First-principles data

Crystal, Symmetry, Case, Functional, Remark, Result
GaAlN2, Cm, -0.75% biaxial strain in the (100) plane, GLLB-SC, -, hole effective mass (harmonic mean over directions) 0.759 m_0
t-HfO₂, -, -1.6% uniaxial strain along [110], GGA-PBEsol, -, electron effective mass 0.83 m_0
Au₂La₃, "I4/mmm, tetragonal", -, WC, -, calculated electronic band gap 0.0 eV
Ir₂MnTa, "Pmmm, orthorhombic", "+1.5% biaxial strain in the (001) plane, other dimensions held", r2SCAN meta-GGA, not the ground state, density of states N(E) averaged over approximately EF ± 0.4 eV 0.612 states/eV per atom; near-EF spin polarization 5.07 %; maximum site-projected spin moment 3.264 μ_B
C₂N₂Te, "Cmce, orthorhombic", -, MACE-MPA-0+D3(BJ) (machine-learned potential), doubtful: it relaxed to a cell whose proportions differ from the given one's by over 8%, volume per atom 25 Å^3/atom
TiMnSe8, P422, -, DFT-LDA, -, density of states N(E) averaged over approximately EF ± 0.2 eV 0.272 states/eV per atom; Voigt–Reuss–Hill shear modulus 32.05 GPa; polycrystalline Young's modulus (Hill) 81.49 GPa; elastic stiffness coefficient c11 135.5 GPa; elastic stiffness coefficient c12 31.92 GPa; elastic stiffness coefficient c13 17.27 GPa
MoHgO₄, "I4₁/a, tetragonal", -, HSE06 hybrid DFT, -, calculated electronic band gap 2.9 eV
Ru₂V₂Ti₂ZrHf, "P-4m2, tetragonal", -, GGA-PBEsol, not the ground state, volume per atom 16 Å^3/atom